Formula & Space group & Method & Remark & BeAlSiN3–BeAlSiP3 mixing energy (Cc endmembers as reference) [meV/atom] \\
\hline
Be2Al2Si2P3N3 & P1, #1 & r2SCAN+D3(BJ) & doubtful: it includes the strain energy of another functional's geometry & 274.7 \\